Compound	Case	Theory	Remark	Gibbs energy change under standard-state conditions at 25 °C [kJ/mol]
aqueous conversion of [Ti(C2O4)(H2O)4]⁺ (octahedral, doublet, ligand bound by 2 carboxyl O) to [Ti(C2O4)(H2O)5]⁺ (pentagonal bipyramidal, doublet, ligand bound by 2 carboxyl O)	balanced by liquid water; ligand, in any protonation state: oxalate	r2SCAN-D4/SMD//B3LYP-D4 with no outer waters	not checked against measurements	10.1
aqueous conversion of [Ge(C4H5O5)(OH)3] (tetrahedral, singlet, ligand bound by 1 alcohol O, protonated at carboxyl O ×2) to [Ge(C4H4O5)(OH)2(H2O)2] (octahedral, singlet, ligand bound by 1 alcohol O and 1 carboxyl O, protonated at carboxyl O)	balanced by liquid water; ligand, in any protonation state: L-malate	LC-ωPBE-D3(BJ)/SMD//B3LYP-D4 with no outer waters	not checked against measurements	22.3